First-principles data

Crystal  Symmetry  Case  Method  Density of states N(E) averaged over approximately EF ± 0.2 eV [states/eV per atom]  Average band velocity magnitude at EF [10⁵ m/s]
hexagonal GeSe (germanium monoselenide)  P6_3/mmc, No. 194  biaxial ε∥ = +1.2%, (10-10) plane  SCAN  0.168  4.371